First-principles data

DD-PBE0 on HSE06 geometries run on β-Si3N4 [#176], Pd dopant on a Si site, charge -2, spin 1, about Cs symmetry, nucleus: Pd with 4 N at 2.03 to 2.06 Å, part of the defect and with the most spin (remark: transition-metal guests' couplings missed their lab check; the orbital term is left out, and may be large) finished: ¹⁰⁵Pd isotropic hyperfine parameter a = 54.0 MHz, dipolar ¹⁰⁵Pd hyperfine coupling constant T (A∥ = A_iso + 2T) = -11.0 MHz